Simulation summary

When an In atom (bonded to 4 O at 2.06 to 2.19 Å) in amorphous form of InGaZnO4 (quenched, defect-free, sample ID 6) is calculated with HSE06 on r2SCAN geometries (remark: such values missed their lab check, which had only other elements; a learned potential made the glass; the sign means little, as η is near 1), the quadrupole coupling C_Q of ¹¹⁵In is -301 MHz.